Simulation summary

| formula | symmetry | case | functional | result |
|---|---|---|---|---|
| Eu3Al2P4 | C2/c | (101) surface, ending in Al over P | DFT (r2SCAN) | outer atoms move out from slab middle (Al) -0.66 Å |
| hexagonal Ba4SrGa5Sn | P-6m2 | (10-11) facet, BaGa termination above Ba | DFT (r2SCAN) | work function 2.3 eV |
| monoclinic Mg4Ag2In5 | P2/m | (10-1) facet, In termination above Mg | DFT (r2SCAN) | work function 3.8 eV |
| θ-alumina | - | nitrogen-hafnium pair (N(O)–Hf(Al)) | hybrid DFT (HSE06) | transition level above valence band (-1/-2) 6.30 eV; transition level below conduction band (-1/-2) 0.27 eV |